Calculated properties

Compound & Space group & System & Method & Remark & Charge-state +1 relaxation volume, Fermi level pinned to the valence band edge [Å3] & Relaxation volume in charge state +1 with the Fermi level at the conduction band minimum [Å3] \\
\hline
θ-Al2O3 & C2/m & interstitial K, in the lowest form on its migration path & HSE06 & not checked against measurements & 18.9 & 26.2 \\
m-hafnium oxide & - & complex formed by a substitutional Ta impurity at the Hf site and a substitutional In impurity at the Hf site (Ta_{Hf}–In_{Hf}), in its lowest form at each charge & HSEsol & not checked against measurements & -1.0 & 0.9 \\